{"compound": "AsBaGeRh2", "space_group": "Fmm2, #42", "method": "PBEsol+DMFT", "largest persistent d-electron local moment in the paramagnet [Bohr magnetons]": 0.040, "largest instantaneous d-shell magnetic moment [Bohr magnetons]": 1.190, "quasiparticle mass renormalisation": 1.054}
{"compound": "Rh3Si2", "space_group": "C2/m, #12", "method": "PBEsol+DMFT", "largest persistent d-electron local moment in the paramagnet [Bohr magnetons]": 0.022, "largest instantaneous d-shell magnetic moment [Bohr magnetons]": 1.168, "quasiparticle mass renormalisation": 1.079}
{"compound": "Br5ClCs2Rh", "space_group": "I4mm, #107", "method": "PBEsol+DMFT", "largest persistent d-electron local moment in the paramagnet [Bohr magnetons]": 0.683, "largest instantaneous d-shell magnetic moment [Bohr magnetons]": 1.387}
{"compound": "1T-PdSe2", "space_group": "P-3m1", "system": "+0.75% shear strain between [0001] and [1-100]", "method": "PBEsol+DMFT", "largest persistent d-electron local moment in the paramagnet [Bohr magnetons]": 0.035, "largest instantaneous d-shell magnetic moment [Bohr magnetons]": 0.960, "quasiparticle mass renormalisation": 1.036}
{"compound": "F6InPV", "space_group": "P3, #143", "method": "PBEsol+DMFT", "largest persistent d-electron local moment in the paramagnet [Bohr magnetons]": 2.965, "largest instantaneous d-shell magnetic moment [Bohr magnetons]": 2.995}
{"compound": "Ni4PdZn5", "space_group": "P4/mmm, #123", "method": "PBEsol+DMFT", "largest persistent d-electron local moment in the paramagnet [Bohr magnetons]": 0.058, "largest instantaneous d-shell magnetic moment [Bohr magnetons]": 0.898, "quasiparticle mass renormalisation": 1.232}
{"compound": "RuW4", "space_group": "I4/mmm, #139", "method": "PBEsol+DMFT", "largest persistent d-electron local moment in the paramagnet [Bohr magnetons]": 0.262, "largest instantaneous d-shell magnetic moment [Bohr magnetons]": 1.554, "quasiparticle mass renormalisation": 1.124}
{"compound": "NiCuSb2", "space_group": "P-3m1", "method": "PBEsol+DMFT", "largest persistent d-electron local moment in the paramagnet [Bohr magnetons]": 0.044, "largest instantaneous d-shell magnetic moment [Bohr magnetons]": 0.958, "quasiparticle mass renormalisation": 1.093}
{"compound": "NiSbTi", "space_group": "P63mc, #186", "method": "PBEsol+DMFT", "largest persistent d-electron local moment in the paramagnet [Bohr magnetons]": 0.222, "largest instantaneous d-shell magnetic moment [Bohr magnetons]": 1.673, "quasiparticle mass renormalisation": 1.272}
{"compound": "NiAuTe", "space_group": "P4/nmm", "method": "PBEsol+DMFT", "largest persistent d-electron local moment in the paramagnet [Bohr magnetons]": 0.101, "largest instantaneous d-shell magnetic moment [Bohr magnetons]": 0.967, "quasiparticle mass renormalisation": 1.351}
{"compound": "NbGe2", "space_group": "I4/mmm", "method": "PBEsol+DMFT", "largest persistent d-electron local moment in the paramagnet [Bohr magnetons]": 0.082, "largest instantaneous d-shell magnetic moment [Bohr magnetons]": 1.732, "quasiparticle mass renormalisation": 1.073}
{"compound": "O2Ru2S4Sr", "space_group": "C2, #5", "method": "PBEsol+DMFT", "largest persistent d-electron local moment in the paramagnet [Bohr magnetons]": 0.213, "largest instantaneous d-shell magnetic moment [Bohr magnetons]": 1.645, "quasiparticle mass renormalisation": 1.172}